PBE predicts that TaNb2Ge6 (C222, orthorhombic) has a mean distance from Nb to its 10 nearest neighbours of 2.810 Å.

HSE06@PBE gives a sheet of Bi2Sb2SeS3Te2 (Pm) (1 layer) (remark: doubtful) an electron affinity of 4.44 eV.

PBEsol gives ScZnAlO4 (R3m, rhombohedral) an elastic constant C13 of 91.04 GPa, an elastic constant C33 of 274.6 GPa and an elastic constant C44 of 52.20 GPa.

PBE gives the (010) surface plane of iron diantimonide (FeSb2) (Pnnm, orthorhombic) (16.1 Å thick film) (remark: doubtful) a work function of 4.63 eV.

LDA predicts that zinc oxide (ZnO) (P3m1, trigonal) has a calculated widest gap near the Fermi level of 0.786 eV and a calculated gap between filled and empty levels of 0.786 eV. In experiments on ZnO (phase not stated), the band gap is 3.37 eV (intrinsic ZnO).

PBEsol+D3 gives the (100) surface of InGa2Sb3 (I-4m2) (8.7 Å film) an ionization potential of 4.39 eV.

PBEsol gives a 2D form of ordered PbTe0.75Se0.25 a calculated band gap of 0.93 eV.

AM05 gives Ti3VO8 (C2/m) (remark: doubtful) a density of states within about 0.4 eV of the Fermi level of 0.290 states/eV per atom and a spin polarisation near the Fermi level of 80.09 %.

MACE-MPA-0 (machine-learned potential) predicts that ordered Hf0.5Ti0.5O2 (Pmc21, orthorhombic) (remark: doubtful) has a shear modulus (Hill average) of 26.63 GPa, a Young's modulus (Hill average) of 74.03 GPa, a Poisson's ratio (Hill average) of 0.390, a longitudinal speed of sound in a polycrystal of 5.927 km/s, a transverse speed of sound in a polycrystal of 2.517 km/s and an elastic Debye temperature of 316.8 K.

r²SCAN predicts that the neutral arsenic vacancy (site 3 of 6) in ordered In0.5Ga0.5As (P3m1, trigonal) (48-atom simulation cell, with respect to the elemental phases) has a formation energy of 3.05 eV.

rev-vdW-DF2 gives a 2D form of W2MoS4Se2 (Cm, monoclinic) (layer count 1) (remark: doubtful) an ionization potential of 5.83 eV.

PET-OMAD-S (machine-learned potential) gives the (11-20) surface plane of Zn3SSe2 (P3m1, trigonal) (8.0 Å thick film) a surface energy of 0.40 J/m².

PBE gives the (101) surface plane of dihafnium silicide (Hf2Si) (I4/mcm, tetragonal) (10.0 Å thick film) a calculated band gap of 0.00 eV.

HSE06 gives a film, in (10-10) orientation, of potassium hexafluororhodate(IV) (K2RhF6) (thickness of about 10 Å, with substitution of the outermost K by Cs) a net magnetic moment of 0.11 μB per atom.

PBE gives HfZrGe2O8 (I-4m2, tetragonal) a density of 6.255 g/cm³, a mean distance to the nearest neighbour of 1.828 Å, a lattice constant a of 6.755 Å, a lattice constant c of 6.318 Å and a mean distance from Ge to its 4 nearest neighbours of 1.765 Å.

LDA gives InGaAlSb3 (P3m1, trigonal) (remark: doubtful: it includes the strain energy of another functional's geometry) a formation energy of -0.11 eV per atom.

PBEsol predicts that Ni2AsI (P-6m2) has a density of states within about 0.2 eV of the Fermi level of 0.678 states/eV per atom and a mean Fermi velocity of 3.695 10⁵ m/s.

PET-MAD-S 1.6 (machine-learned potential) gives AlIn3P2Sb2 (Cm, monoclinic) a bulk modulus of 54 GPa.

LDA predicts that Si3GeN4O2 (P1, triclinic) has a calculated band gap of 4.92 eV.

PBEsol predicts that the (10-10) surface plane of Ga3PAs2 (P63mc, hexagonal) (10.2 Å thick film) has an ionization potential of 4.94 eV.

rev-vdW-DF2 predicts that the (0001) surface plane of ScCd3 (P63/mmc, hexagonal) (12.0 Å thick film) has a density of states within about 0.2 eV of the Fermi level of 0.586 states/eV per atom.

LDA gives the (110) surface plane of triiron aluminide (Fe3Al) (Fm-3m, cubic) (4.0 Å thick film) (remark: doubtful: it includes the strain energy of another functional's geometry) a surface energy of 2.80 J/m².

PET-OMAD-S (machine-learned potential) gives CuSn4AuBi4 (C2) a formation energy of -0.01 eV per atom.

PBEsol predicts that bromine incorporated on the sulfur sublattice in rock-salt barium sulfide (Fm-3m, cubic) (1 of 16 replaced) (remark: doubtful) has a net spin moment of the cell of 0.254 μB and a largest spin moment on one atom of 0.005 μB.